First-principles data

## Ba2Pd4ZnIn3 in C222, neutral missing Pd atom (site 2 of 3), 30-atom cell, from the pure elements
PET-OMAD-S (machine-learned potential) results
energy of formation: 0.97 eV

## CaMgIn in Pnma
PBEsol results
mean density of states in a window of roughly ±0.4 eV centred on E_F: 0.610 states/eV per atom